Calculated properties

formula; symmetry; system; method; WF [eV]
(110) AuZnAl surface; #216; -; r2SCAN; 4.46
(10-12) LiPtSb2 surface; #164; -; r2SCAN; 4.37
(121) Ni3B surface; #62; no spin; r²SCAN+rVV10; 5.14
(001) Eu3IrC4 surface; #12; -; r²SCAN+rVV10; 2.29
Hf3TiPo2; Pmma; (001) surface; r²SCAN+D4; 3.58
(0001) Zr14C10O2N3 surface; #164; -; r2SCAN; 5.25
(01-15) Na3Bi4Te8 surface; #164; -; r²SCAN+rVV10; 4.67
(110) LaNiIr surface; #74; no spin; r2SCAN; 2.92
BiPd2RhTe2; Pnma; (013) surface; PBEsol; 4.61
(101) KPtGa6 surface; #123; -; r²SCAN+rVV10; 3.25
(010) Sc5Ge4 surface; #62; -; r2SCAN; 4.88
KNiCr4S8; C2/m; (40-1) surface; r2SCAN; 5.32
FeNi15Cu4; P21/m; (001) surface; r2SCAN; 4.65
MoTe; P63/m; (11-20) surface; LDA; 5.03
(100) FeRhAl2 surface; #139; -; r2SCAN; 4.83
(011) CaCuAl surface; #74; -; r2SCAN; 2.41